DFT results

With a collision-limit estimate on r2SCAN-D4//PBE0-D3(BJ) with Lindemann falloff, we obtain for the gas-phase reaction MoO2I → MoO2 + I (remark: not checked against measurements) a log10 of the upper-bound first-order rate constant (s⁻¹) at 300 °C under 100 Pa of N2 of -15.9.
With DFT-r2SCAN, we obtain for an O atom (bonded to 2 In and 1 Ga at 2.00 to 2.15 Å) in a-InGaZnO4 cooled at a rate of 270 × 10¹² K/s (no defects, quench #7) (remark: such values missed their lab check; a learned potential made the glass) an oxygen-17 quadrupolar coupling C_Q of 5.28 MHz and a quadrupole asymmetry parameter η of 0.63.
With ωB97M-V with measured sublimation enthalpies, we obtain for the reaction Rh(acac)3(g) + 7/2 CH3CH(CH3)OH(g) → Rh(s) + Hacac(g) + 7/2 CH3C(CH3)O(g) + 4 CH3CHO(g) + C2H4(g) (Hacac: acetylacetone (enol), acac: acetylacetonate) (remark: this method missed its lab check) an enthalpy change of the reaction at 298 K of 2.60 eV.
With PBE0-D3(BJ)/SMD//B3LYP-D4 with 12 explicit outer waters, we obtain for the deprotonation of [Zn(C6H6O7)(H2O)3] to [Zn(C6H5O7)(H2O)3]⁻ and H⁺ in aqueous solution (ligand, in any protonation state: citrate) (remark: the same calculation in ωB97M-V/SMD missed its lab check; the method's mean absolute error on like measurements is 2.2 log units) a pKa (25 °C) of 0.9.
Calculations on the recoil ejection of F from the surface of H/Si(100)-(2×1) (1 H per dimer atom, then H → F at 1.7 nm⁻²) (single trajectory, topmost F bonded to 1 surface Si atom and given 6.778 eV of kinetic energy along the outward normal, 1.18 nm² supercell, T = 0 K) with r2SCAN molecular dynamics yield a ΔE_pot at 6.78 fs of 1.53 eV, a ΔE_pot at 14.87 fs of 3.17 eV, a ΔE_pot at 23.87 fs of 4.25 eV, a ΔE_pot at 35.87 fs of 5.09 eV and a ΔE_pot at 49.37 fs of 5.54 eV.
Calculations on the rutile phase of TiO2 ((110) film strained 25% of the way to the lattice of MoO2, space group Imma) with DD-PBE0 on r2SCAN+rVV10 geometries (remark: not checked against measurements) yield a theoretical electronic band gap of 3.1 eV.
Calculations on the reaction cyclo[C(O)CH2CHCHCHCH2CH2CH]* → cyclo[C(O)CH2CHCHCHCHCH2CH]* + H* on Cu(111) with RPBE//rev-vdW-DF2 (remark: not checked against measurements) yield a reaction energy for separately adsorbed reactants and products of 0.35 eV.
With ωB97M-V//r2SCAN+rVV10, we obtain for an inhibitor layer of butyltrihydroxysilane (bound by Si(nBu)(OH)3 + NH2* → SiC4H11O3* + NH3) on a-Si3N4 surface bearing 4.3 NH2 groups and 4.3 NH groups per nm² (1.16 nm² surface unit cell) (remark: r2SCAN+rVV10 missed its lab check on layers' densities and losses; one patch of a glass that a learned potential made; the slab has a lower form) a saturation coverage, until sites run out or further molecules gain over 0.5 eV less than the first of 3.4 molecules per nm².
With transition-state theory on rev-vdW-DF2//r2SCAN+rVV10, we obtain for MoO2Cl2 adsorbed on a full inhibitor layer of acetylacetone (enol) (bound by Hacac + OH* → C5H7O2* + H2O; 3.3 per nm²) on amorphous HfO2 with 6.7 OH/nm² (1.19 nm² surface unit cell) (remark: not checked against measurements; one patch of a glass that a learned potential made; with estimated vibrations) a log10(k_des/s⁻¹) for molecular desorption at 250 °C of 12.4.
Calculations on the gas-phase ion-pair formation e⁻ + Si(nBu)F2 → SiF2⁻ + nBu⁺ (rearranged) + e⁻ with ωB97M-V//ωB97X-D3(BJ) (remark: not checked against measurements) yield a thermochemical threshold Eth(0 K) of 8.23 eV.
Calculations on SiCl2SiCl3 adsorbed on Si-terminated C49-TiSi2(021) (axes a < c < b) with rev-vdW-DF2 yield a net QTAIM charge on the adsorbate of -0.28 e, an adsorption-induced work function change at a coverage of one adsorbate per 1.36 nm² of 0.25 eV and a harmonic ν_max of the adsorbate of 552 1/cm.
Calculations on the reaction MoO2Cl2 → MoO2Cl2* (in which the surface's O-Si bond parts) at a full inhibitor layer of aniline (bound by aniline → C6H6N* + H*; 1.4 per nm²) on dried a-SiO2 with strained, exposed Si sites and 1.4 free OH/nm² (1.45 nm² surface unit cell) with optB88-vdW//r2SCAN+rVV10 (remark: not checked against measurements; one patch of a glass that a learned potential made; the slab has a lower form) yield a ΔETS (vs. separated reactants) of -0.13 eV, an activation energy from the adsorbed state of 0.65 eV and a reaction energy to the adsorbed products, relative to the separated reactants of -1.23 eV.
With r2SCAN+rVV10, we obtain for nickel (111) surface, bare before adsorption, with 1.6 × 10¹⁴ S atoms/cm² adsorbed (surface unit cell of 0.62 nm²) (remark: its electronic state is in doubt; this method missed its lab check on level shifts) a work function (WF) of 5.15 eV and a modification-induced work function change, ΔΦ of 0.21 eV.
Calculations on SiMe3Cl adsorbed on bare α-MoO3(010) (coverage 0.77 per nm², intact) with rev-vdW-DF2//r2SCAN+rVV10 (remark: not checked against measurements; at best metastable, as a reacted form is lower in r2SCAN+rVV10) yield an Ead (negative values indicate attraction to the surface) of -0.28 eV.
With PBEsol (partly with r2SCAN force constants) + T-matrix and Boltzmann transport, we obtain for a Ti(Si) center in 4H-carborundum (4H polytype, Si(k) site, charge state 0, orientation-averaged) (remark: the same calculation in r2SCAN missed its lab check; from a small supercell, whose images affect the defect strongly) a threshold defect concentration (10% decrease in lattice thermal conductivity κ_lat, 300 K) of 6.3e+18 per cm³ and a threshold defect concentration (50% decrease in lattice thermal conductivity κ_lat, 300 K) of 1.2e+20 per cm³.
With optB86b-vdW, we obtain for a bilayer of α-In2Se3-type Ga2S3 (fourfold side up) on α-In2Se3-type Ga2S3 (fourfold side down) in AbBcA CaBbC stacking (sites labeled bottom to top, uppercase for anions and lowercase for cations) (remark: not checked against measurements) an interlayer shear mode of rigid layers of 14.7 1/cm and an interlayer breathing frequency ωLB in the rigid-layer model of 29.3 1/cm.
Calculations on gaseous SiH2(PMe3) with PBE0-D3(BJ) yield a dipole moment of the molecule, μ of 5.33 D, an energy of the highest-lying occupied molecular orbital of -5.42 eV, a theoretical H-L gap of 4.93 eV, a zero-point vibrational energy (ZPVE) of 339.1 kJ/mol, a standard molar entropy S°_m(298 K) of 381 J/(mol K) and a wavenumber of the strongest IR-active mode in the harmonic approximation of 1998 1/cm.
With PBE0-D3(BJ)//ωB97X-D3(BJ), we obtain for the gas-phase reaction e + IrO2Cl → IrOCl + O⁺ + 2e (remark: not checked against measurements) a thermochemical threshold Eth(0 K) of 18.60 eV.
With r2SCAN+rVV10, we obtain for phenol adsorbed on a free monolayer of MoS2 (adsorbed as the whole molecule, 0.72 per square nanometre) (remark: not checked against measurements) an Ead (negative values indicate attraction to the surface) of -0.58 eV.
With ωB97X-D3(BJ), we obtain for gaseous MoO2(OH)2 (name: dihydroxodioxomolybdenum) a Mo partial atomic charge (Hirshfeld) of 1.02 e, a Hirshfeld net atomic charge of each oxygen atom bonded only to the central molybdenum atom of -0.36 e and a Hirshfeld charge on each OH ligand of -0.15 e.
Calculations on the reaction BuCCH → C6H9* + H* (by C-H scission; BuCCH = 1-hexyne) on bare Mo(110) slab (at a gas pressure of 10 Pa, in a 1.12 nm² simulation cell) with transition-state theory on rev-vdW-DF2//r2SCAN+rVV10 (remark: this method missed its lab check on sticking probabilities) yield an activation energy for reaction out of the adsorbed state from the Arrhenius equation at 250 °C of 0.95 eV, a log10 of the first-order rate constant for reaction of the adsorbed species, in s⁻¹, at 250 °C of 4.3, a log10 of the backward rate constant (s⁻¹) at 250 °C of 3.1 and a log10 of the reaction probability at 250 °C of 0.0.
Calculations on polar orthorhombic (Pca21) Hf0.5Zr0.5O2 with Y on 6.25% of the cation sites, Ge on 3.12% of the cation sites and compensating vacancies on 1.56% of the O sites (stress-free, one quasi-random Zr15Hf14Y2GeO63 cell, single domain, axis 1 the long one and 3 along the polarization as counted from fluorite) with DFT (LDA) (remark: not checked against measurements) yield a second-order elastic constant C44 of 74 GPa, a second-order elastic constant C55 of 73 GPa and a second-order elastic constant C66 of 116 GPa.
With LAK on r2SCAN geometries, we obtain for a Zn atom (bonded to 4 O; 3.05 Å from the defect) at an O vacancy holding two H (charge 0; as two H on metals; the missing O was bonded to 4 Zn; nearest metals Zn at 1.9 Å, Zn at 2.0 Å, Zn at 2.1 Å, Zn at 2.1 Å and Zn at 3.7 Å) in amorphous 1:1:4 indium-gallium-zinc oxide (remark: such values missed their lab check; a learned potential made the glass; includes a lasting rearrangement of the glass) a QCC C_Q for Zn-67 of 17.1 MHz.
With PBE0-D3(BJ)/SMD//B3LYP-D4, we obtain for the aqueous SiCl2(OH)-Cl + H2O reaction (Si-Cl cleavage) (in neat water with 3 additional explicit waters, associative route) (remark: this method missed its lab check) a free energy of activation ΔG_act (25 °C, max. rise from reactants or any prior minimum) of 39.1 kJ/mol and a log10 of the pseudo-first-order Eyring rate constant per bond in s⁻¹ at 25 °C in pure water of 5.9.
With DFT-r2SCAN, we obtain for a Zn atom (neighbours O at 1.93, 1.98, 1.99, 2.30 and 2.37 Å; H at 1.68 Å; nearest metal Zn at 3.00 Å; 1.68 Å from the defect) at interstitial H (charge 0; as H on metal; nearest metals Zn at 1.7 Å, Zn at 2.4 Å, Ga at 2.6 Å, Zn at 2.9 Å and Ga at 3.0 Å) in amorphous gallium zinc oxide with an atomic Ga:Zn ratio of 1:1 (remark: a learned potential made the glass; the isotropic part lacks core polarization; this form is never the stable one in HSE06) an isotropic ⁶⁷Zn hyperfine coupling constant of -51.4 MHz, a ⁶⁷Zn HFC tensor principal value of least magnitude of -29.5 MHz, a principal value of A(⁶⁷Zn) with the second-largest magnitude of -49.3 MHz and a principal ⁶⁷Zn HFCC (largest in magnitude) of -75.4 MHz.
Calculations on a short-circuited capacitor of tetragonal P4mm PbTiO3(001) with Ni-terminated NiAl(001) electrodes (monodomain ferroelectric of 17 cation planes with PbO terminations, CsCl-type NiAl epitaxially strained to it, atomically sharp interfaces) with RPBE on r2SCAN+rVV10 geometries (remark: not checked against measurements) yield an out-of-plane electric field E_film (negative if opposed to the polarization P) of -2.0 MV/cm.
With HSE06-D3//r2SCAN+rVV10, we obtain for CH4 adsorbed on the clean m-ZrO2(-111) surface (adsorbed as the whole molecule, 0.75 per square nanometre) an Ead (negative values indicate attraction to the surface) of -0.31 eV.
With RPBE + dilute-defect thermodynamics, we obtain for an Al(Mo) center in rhombohedral Al5Mo (R-3c) (remark: not checked against measurements) a low-T effective defect formation energy, E_f^eff, for the on-stoichiometry crystal of 0.81 eV.
Calculations on the gas-phase reaction HfI4 + Si(NH2)(OSiH3)3 → Hf(NHSi(OSiH3)3)I3 + HI (second reactant: a molecular model of an amino group on oxide; surface modeled: silicon oxynitride) with ωB97M-V//ωB97X-D3(BJ) (remark: not checked against measurements; the pair has a much lower bound form, so the molecule may stay on the site instead; the new group bends back onto the metal, which a surface may not allow) yield an enthalpy of reaction at 298 K of -1.7 kJ/mol, a ΔG_rxn (100 °C, 1 bar) of 19.0 kJ/mol, a ΔG_rxn (200 °C, 1 bar) of 24.3 kJ/mol, a ΔG_rxn (300 °C, 1 bar) of 29.5 kJ/mol and a ΔG_rxn (400 °C, 1 bar) of 34.6 kJ/mol.
With DFT-r2SCAN, we obtain for Ag_Ni at the Σ5 (310)[001] STGB of CsCl-type NiAl (solute coverage of one atom per 0.78 nm²) (remark: not checked against measurements; the host has moments that may be an artifact) a Rice-Wang ΔW_sep per solute, most favorable free-surface site on either side of the fracture (< 0 embrittling) of -1.19 eV, an areal change in separation energy caused by the solute, for the most favorable site on either fracture surface of -0.25 J m-2 and an energy to transfer the solute from a substitutional site in bulk NiAl to its most stable site on either fracture surface of -2.00 eV.
Calculations on an O atom (bonded to 1 Ga and 2 Zn; 2.92 Å from the defect) at an O vacancy holding one H (charge -1; as H on metal; the missing O was bonded to 4 Zn; nearest metals Zn at 1.4 Å, Zn at 1.6 Å, Zn at 1.8 Å, Zn at 2.2 Å and Zn at 3.6 Å) in amorphous Ga-Zn oxide (Ga:Zn = 1:5) with LAK on r2SCAN geometries (remark: such values missed their lab check; a learned potential made the glass; metals trap two of the electrons, and in HSE06 such forms are almost never as stable as charge +1; the sign means little, as η is near 1) yield an oxygen-17 quadrupolar coupling C_Q of -4.44 MHz.
Calculations on the process e⁻ + AlH2(SiH3) → AlH2 + SiH3⁻ (dissociative attachment, gas phase) with CCSD(T)//ωB97X-D3(BJ) (remark: not checked against measurements) yield a thermochemical threshold Eth(0 K) of 1.60 eV.